TbTaO4 (space group C2/c), Cl on O's site, site 8f at 0.16 0.29 0.66
functional: r²SCAN with HSE06 band edges
remark: further charges may be stable
number of unpaired spins in charge state +1: 0.00
number of unpaired spins in charge state 0: 1
number of unpaired spins in charge state -1: 0.00

trigonal Cl2Mg (space group P-3m1, trigonal)
functional: r²SCAN+rVV10
relaxation strain of the exfoliated layer: 0.0 %
bulk interlayer spacing: 5.83 Å
closest interlayer contact distance: 3.73 Å

rhombohedral Cl6Cs2LiSc (space group R-3m, rhombohedral), substitutional Zr impurity at the Sc site, 3b lattice site, (x, y, z) = (0, 0, 0.5), growth limit where this defect forms most easily
functional: r²SCAN+rVV10 with HSE06 band edges
remark: further charges may be stable
formation energy (EF = Eg/2): -1.11 eV

(0001)-oriented hexagonal ScZn2 surface (space group P6_3/mmc, hexagonal), top layer Sc, then Zn
functional: r²SCAN
electron work function: 3.54 eV

tetragonal O2Si (space group I-42d, tetragonal), substitutional B impurity at the Si site
functional: r²SCAN with HSE06 band edges
remark: further charges may be stable
number of unpaired spins in charge state 0: 1
number of unpaired spins in charge state -1: 0.00

α-Al2O3 (space group R-3c, rhombohedral), complex of an O vacancy defect and a substitutional N impurity at the O site
functional: r²SCAN
relative energy of the most stable configuration found at 3.79 Å separation (q = +1, closest pair set to zero): 0.54 eV
relative energy of the most stable configuration found at 3.96 Å separation (q = +1, closest pair set to zero): 0.84 eV
relative energy of the most stable configuration found at 4.34 Å separation (q = +1, closest pair set to zero): 0.74 eV

Sr2CoOsO6 (space group I4/m)
functional: r²SCAN
NN Os–O separation: 1.93 Å
NN Co–O separation: 1.97 Å
NN Sr–O separation: 2.64 Å

T2-Al2C2Mg (space group P-3m1, trigonal), substitutional Li impurity at the Mg site
functional: DD-RSH-CAM
(1−/0) acceptor level above the valence band: 0.02 eV
(1−/0) acceptor level below the conduction band: 2.61 eV